Calculated properties

the Wannier-Mott model (on r2SCAN's masses and permittivity) gives Cl₃PSe₄W₂ [#146] (remark: by the Wannier-Mott model) a calculated binding energy of the exciton associated with the optical gap of 0.13 eV.

the Wannier-Mott model (on r2SCAN's masses and permittivity) gives Mg2Ga2O5 [C2/m] (remark: by the Wannier-Mott model) a calculated binding energy of the exciton associated with the optical gap of 0.30 eV.